Computed values

PET-MAD-S 1.6 (machine-learned potential) predicts that Au2ZnSiS4 (space group I-4) has a formation energy of -0.43 eV/atom.
PET-OMat-S (machine-learned potential) predicts that GeC2P4 (space group Pn-3m) has a formation energy of 1.33 eV/atom.
r2SCAN+rVV10 gives Cs2HfBr5I (space group I4mm, no. 107) a formation energy of -2.06 eV/atom.
r2SCAN meta-GGA predicts that BaCuF6 (space group R-3m, no. 166) (remark: doubtful: it includes the strain energy of another functional's geometry) has a formation energy of -2.45 eV/atom.
optPBE-vdW gives PdPbS4 (space group P2/m) (remark: doubtful: it includes the strain energy of another functional's geometry) a formation energy of -0.20 eV/atom.
HSE06 hybrid DFT predicts that Au4Ag4Sn (space group I4/mmm) has a formation energy of -0.06 eV/atom.
HSE06 hybrid DFT gives BaRu2GeP (space group I4mm, no. 107) a formation energy of -0.84 eV/atom.
DFT (PBEsol) predicts that FeGa4Al (space group I4/mcm, no. 140) has a formation energy of -0.16 eV/atom.